First-principles data

* amorphous InGaZnO4 of low density (5.24 g/cm³), hydroxyl's O at interstitial H (charge +1): r2SCAN with a full core hole (remark: such values missed their lab check; a learned potential made the glass; some sites aren't minima in HSE06; some sites include a lasting rearrangement of the glass) mean O K-edge leading-edge position at 0.25 Mb for the 6 sites with 2 In and 1 Zn in the first coordination shell (1 eV broadening, calibrated to the experimental ZnO peak position) 533.30 eV, mean O K-edge leading-edge position at 0.25 Mb for the 5 sites with 1 In and 1 Ga in the first coordination shell (1 eV broadening, calibrated to the experimental ZnO peak position) 533.47 eV, onset energy E_onset of the O K absorption edge at 0.25 Mb (average of the 3 sites with a first coordination shell of 1 In, 1 Ga and 1 Zn, 1 eV broadening, calibrated against the measured ZnO peak) 533.87 eV, onset energy E_onset of the O K absorption edge at 0.25 Mb (average of the 3 sites with a first coordination shell of 3 Zn, 1 eV broadening, calibrated against the measured ZnO peak) 533.56 eV, center of gravity of the O K-edge absorption from 528 to 548 eV (mean of 36 sites, 1 eV broadening, energy scale calibrated to the measured ZnO peak) 539.30 eV